Ti3S5Te (P31m), on the lattice of Hf3S5Te
functional: rev-vdW-DF2
c33: 7.22 GPa
c44: 6.68 GPa
ν_VRH: 0.074

PtCo2 (Fd-3m)
functional: MACE-MPA-0 (machine-learned potential)
heat of formation: 0.00 eV atom⁻¹

Hf2RuGe (P2_1/m)
functional: DFT-PBEsol
heat of formation: -0.62 eV atom⁻¹

MgLa4Ag2Zn (R-3m)
functional: DFT-r2SCAN
mean atomic volume: 28.3 Å³/atom

La2Mn2CSi2 (C2/m)
functional: DFT-r2SCAN
near-Fermi-level density of states (DOS, window half-width ≈ 0.2 eV): 0.742 states/eV per atom

Co3GeSi (Cmcm), -1.6% biaxial strain in the (001) plane
functional: AM05
near-Fermi-level density of states (DOS, window half-width ≈ 0.2 eV): 0.598 states/eV per atom
spin polarisation of the electronic states near the Fermi level: -12.65 %
highest spin magnetic moment among all atomic sites: 0.591 Bohr magnetons

Mn2Fe2Ge2N (C2/m)
functional: DFT-r2SCAN
remark: doubtful: it includes the strain energy of another functional's geometry
heat of formation: 0.12 eV atom⁻¹

C22H32Se4 (P-1), same cell size and shape as C22H32S4
functional: DD-PBE0
calculated Eg (direct): 3.510 eV

La4SbP2Se (P2/m)
functional: MACE-MPA-0 (machine-learned potential)
heat of formation: -1.65 eV atom⁻¹

Zr3Ta4C7 (R3m), (0001) biaxial strain, ε = -3%
functional: MACE-MPA-0 (machine-learned potential)
mean atomic volume: 11.5 Å³/atom

Sr2IrPtGa4 (Amm2), (001) biaxial strain, ε = +1.5%
functional: DFT-r2SCAN
distance from Ir to its farthest first-shell neighbor: 2.584 Å
strain perpendicular to the (001) plane: -1.173 %

Sn3Si5C6Ge2 (P3m1), (0001) biaxial strain, ε = +0.8%
functional: DFT-HSE06
calculated bandgap energy: 0.00 eV

PdSn4 (Ccce), +1% uniaxial strain along [100]
functional: DFT-r2SCAN
calculated bandgap energy: 0.00 eV

Fe2Pt3Mn2 (C2/m)
functional: DFT-r2SCAN
remark: not the ground state
near-Fermi-level density of states (DOS, window half-width ≈ 0.2 eV): 0.509 states/eV per atom
spin polarisation of the electronic states near the Fermi level: -39.12 %
highest spin magnetic moment among all atomic sites: 4.025 Bohr magnetons

HgZn3STe3 (R3m), under biaxial strain of +1.5% in the (0001) plane, other dimensions fixed
functional: DFT-r2SCAN
mean NN distance: 2.579 Å
minimum distance from Zn to its nearest neighbors: 2.334 Å
distance from Zn to its farthest first-shell neighbor: 2.661 Å

BaNa2SiS3Se (P1)
functional: SCAN
remark: doubtful: it includes the strain energy of another functional's geometry
heat of formation: -1.51 eV atom⁻¹

Zr4Al (I4/mmm)
functional: revTPSS
near-Fermi-level density of states (DOS, window half-width ≈ 0.2 eV): 1.149 states/eV per atom

Zr2CoNiSi2 (C2/m)
functional: DFT-PBEsol
near-Fermi-level density of states (DOS, window half-width ≈ 0.2 eV): 0.568 states/eV per atom
VRH shear modulus G: 109.0 GPa
E_VRH: 272.8 GPa
ν_VRH: 0.251
longitudinal wave velocity of the polycrystalline aggregate: 6.938 km/s
speed of sound (shear waves, polycrystal): 3.998 km/s

TiVB2 (Amm2)
functional: r2SCAN+rVV10
near-Fermi-level density of states (DOS, window half-width ≈ 0.2 eV): 0.449 states/eV per atom
mean carrier speed at the Fermi energy: 3.827 10⁵ m/s

LiICl2 (P6_3/mmc), at p = 0.5 GPa
functional: DFT-PBEsol
mean atomic volume: 25.7 Å³/atom

CaTiF6 (Fm-3m), (001) biaxial strain, ε = +2%
functional: DFT-r2SCAN
remark: doubtful
conduction-band effective mass: 5.48 mₑ

Sn5Pb4Si3 (P3m1)
functional: PET-OMat-S (machine-learned potential)
VRH shear modulus G: 15.92 GPa
E_VRH: 41.72 GPa
c11: 59.86 GPa
c12: 27.88 GPa
c13: 20.92 GPa
c33: 71.33 GPa

C7H10O5 (P2_1), at p = 1.5 GPa
functional: GLLB-SC
conduction-band effective mass: 4.59 mₑ

Cu3Ni3Sn2 (Pm)
functional: DFT-PBEsol
near-Fermi-level density of states (DOS, window half-width ≈ 0.2 eV): 0.484 states/eV per atom

RbY2TlSe4 (P-6m2), +1% biaxial strain in the (11-20) plane
functional: r2SCANh
calculated Eg (direct): 3.584 eV

Li2ReCl6 (P-31m)
functional: rVV10
remark: not the ground state
lowest optical-branch frequency at the BZ center (negative for an imaginary mode): 86.43 1/cm

Mn3Al (P4/mmm)
functional: RPA@r2SCAN
heat of formation: -0.10 eV atom⁻¹

Mg2Hg2Zn3CdS8 (Pm)
functional: DFT-r2SCAN
lattice constant a: 6.922 Å
b: 3.983 Å
cell length c: 13.30 Å
mass density: 4.666 g/cm3
mean NN distance: 2.401 Å
cell angle beta (conventional cell): 100.1 °

Zr5TiGa2C2 (Amm2)
functional: DFT-r2SCAN
heat of formation: -0.79 eV atom⁻¹

Hg3Zn3Se4Te2 (Cm)
functional: DFT-r2SCAN
calculated Eg (direct): 0.289 eV

HfTi3N2 (P4mm)
functional: PET-OMat-S (machine-learned potential)
mean atomic volume: 13.2 Å³/atom

Ba2YAgO4 (P4/mmm), at 5 GPa
functional: HSEsol
mean atomic volume: 18.5 Å³/atom